DFT results

r2SCAN predicts that a neutral Ru vacancy defect in a sheet of RuTlOCl4 (28-atom supercell) has an E_vac − EF of 7.04 eV. r²SCAN+SOC gives CaPt2GeSi (100) in P4/nmm (12.7 Å slab) an E_vac − EF of 4.05 eV. vdW-DF-C09 gives Ag3Al7 (110) in C2/m (8.7 Å slab) an E_vac − EF of 4.00 eV. PBEsol predicts that AuAgIn (110) in I4mm (6.7 Å slab) has an E_vac − EF of 4.36 eV.